Simulation summary

RPBE//rev-vdW-DF2 run on the reaction CH3OH* → CH3* + OH* on Ru(0001) precovered with 2.9 CH2CHCH2 per nm², 1.02 nm² cell (remark: the program warned about an electronic state; a lower path, on which other bonds change too, may exist; it binds differently on the clean surface) finished: ΔE_TS relative to the clean surface (gas-phase reference for both) = 0.27 eV
r2SCAN+rVV10//rev-vdW-DF2 run on the reaction SiCl4* → SiCl3* + Cl* on Si-terminated PtSi(011) (axes b < a < c) precovered with 10.1 Pt per nm², 1.58 nm² cell (remark: the same calculation in rev-vdW-DF2 missed its lab check on clean surfaces' barriers; it binds differently on the clean surface) finished: ΔE_TS relative to the clean surface (gas-phase reference for both) = -0.70 eV
optB88-vdW//rev-vdW-DF2 run on reaction Rh(CH2CHCHCH2)(Cp)* → Rh(CH2CHCCH2)(Cp)* + H* on Rh(111) precovered with 10.2 O per nm², simulation cell of 1.57 nm² in the surface plane (remark: the same calculation in rev-vdW-DF2 missed its lab check on clean surfaces' barriers; it binds differently on the clean surface) finished: ΔE_TS relative to the clean surface (gas-phase reference for both) = 1.57 eV
optB88-vdW//rev-vdW-DF2 run on the reaction CH3OH* → CH2OH* + H* on Ir(111) precovered with 1.9 (Cp) per nm², 1.61 nm² cell (remark: the same calculation in rev-vdW-DF2 missed its lab check on clean surfaces' barriers; the layer has a lower arrangement that the search missed; it binds differently on the clean surface; the clean surface's cell may differ in width) finished: ΔE_TS relative to the clean surface (gas-phase reference for both) = 0.15 eV